crystalline MoWN₂ in contact with ZrO₂ was studied in r2SCAN with HSE06 band edges (remark: a learned potential made the glass; doubtful), where its p-type Schottky barrier height equals 4.045 eV.
Within r2SCAN+rVV10 with HSE06 band edges, monolayer PbI2 on Ni(111) (remark: this method failed a lab check: a barrier's change between two contacts, against spectra) is found to have a p-type Schottky barrier height of 2.774 eV.
Within r2SCAN with hybrid band edges, amorphous Si0.7Nd0.3O1.85 on 4H-SiC (remark: a learned potential made the glass; 4f levels left out) is found to have a valence band offset (VBO, barrier for holes from 4H-SiC into Si₀.₇Nd₀.₃O₁.₈₅) of 2.286 eV.
Within r2SCAN with HSE06 band edges, largely disordered PbRu in contact with ZrO₂, with 4.5 O/nm² at the interface (remark: a learned potential made the glass; doubtful) is found to have a p-type Schottky barrier height of 3.285 eV.
crystalline Cr3Nb on amorphous ZrO2 with 4.5 O/nm² between them was studied in r2SCAN with HSE06 band edges (remark: a learned potential made the glass; doubtful), where its p-type Schottky barrier height equals 3.801 eV.
Within r2SCAN with HSE06 band edges, Ga₃Ir in contact with HfO₂ (remark: a learned potential made the glass; doubtful) is found to have a p-type Schottky barrier height of 4.054 eV.
crystalline Ta3HfC4 on amorphous Al2O3 with 4.5 O/nm² between them was studied in r2SCAN with HSE06 band edges (remark: a learned potential made the glass; doubtful), where its p-type Schottky barrier height equals 4.117 eV.
IrSi₃ in contact with ZrO₂ was studied in r2SCAN with HSE06 band edges (remark: a learned potential made the glass; doubtful), where its p-type Schottky barrier height equals 4.084 eV.
Within r2SCAN with hybrid band edges, 4H-SiC covered by B₀.₅Mg₀.₅O₀.₉₁N₀.₂₃ (remark: a learned potential made the glass) is found to have a valence band offset (VBO, barrier for holes from 4H-SiC into B₀.₅Mg₀.₅O₀.₉₁N₀.₂₃) of 2.669 eV.
largely disordered Pb₃Ti in contact with Al₂O₃, with 2 O/nm² at the interface was studied in r2SCAN with HSE06 band edges (remark: a learned potential made the glass; doubtful), where its p-type Schottky barrier height equals 4.243 eV.
crystalline NbZrN₂ in contact with Al₂O₃, with 2 O/nm² at the interface was studied in r2SCAN with HSE06 band edges (remark: a learned potential made the glass; doubtful), where its p-type Schottky barrier height equals 3.849 eV.
largely disordered NiTa in contact with HfO₂ was studied in r2SCAN with HSE06 band edges (remark: a learned potential made the glass; doubtful), where its p-type Schottky barrier height equals 4.025 eV.